{"compound": "InGa2N2As", "space_group": "P3m1", "method": "hybrid DFT (HSE06)", "bulk modulus [GPa]": 115}
{"compound": "Ca₂HfP₃SbZr", "space_group": "Pm", "system": "biaxial ε∥ = -0.5%, (001) plane", "method": "vdW-DF3-opt2", "density of states within about 0.2 eV of the Fermi level [states/eV per atom]": 0.184}